crystal, symmetry, system, method, result
URuB4, Cmmm, -, r²SCAN, electronic density of states near the Fermi level (within about 0.4 eV) 0.830 states/eV per atom
C14H12CoN2O10, P-1, at 8 GPa, r2SCAN+rVV10, longest Co–neighbour distance in the first coordination sphere 1.890 Å; volume change -20.46 %
NaIn4I5, R-3m, +2.4% biaxial strain in the (0001) plane, r2SCAN+rVV10, atomic volume 39.8 Å^3/atom
RhBiSe, P2_13, at 6 GPa, HSE06, calculated lowest direct band-gap energy E_dir 1.106 eV; median optical transition energy 3.030 eV
NbMo2Se4Te2, P3m1, -, PBEsol+DMFT, highest long-lived on-site d-electron moment in the paramagnetic (PM) phase 0.269 μB; maximum equal-time d-shell moment 1.777 μB; quasiparticle mass enhancement 1.163
YNiAg, Pmma, -, r²SCAN, electronic density of states near the Fermi level (within about 0.2 eV) 0.719 states/eV per atom
DyPtSb, I-4m2, at 3 GPa, r²SCAN, atomic volume 23.3 Å^3/atom
InAl5As3Sb3, P3m1, -, MS1, harmonic average of the effective mass of holes over crystal directions 0.232 m₀